Simulation summary

We ran HSE06, of the electrons alone, at long wavelengths on ordered CsSn₂.₅Si₁.₅B₈N₈F₁₂ (P1) and found that its birefringence Δn is 0.221 and its refr. index is 1.547.

We ran r²SCAN on inverse spinel magnesium orthostannate (Imma) and found that its largest principal value of the r2SCAN BTE lattice thermal conductivity tensor at 300 K is 29.15 W/m-K.

We ran r²SCAN on TiOF (P4/mmm) (remark: the magnetic order is undecided) and found that its maximum local magnetic moment is 0.22 Bohr magnetons, its net magnetization is 0.00 T, its unsigned degree of spin polarisation at EF is 0.00 % and its ferromagnetic stabilization energy relative to the lowest competing magnetic order is -2 meV per magnetic atom.

We ran GGA-PBEsol on V4NiB4 (Immm) and found that its net magnetization is 0.00 μB/atom.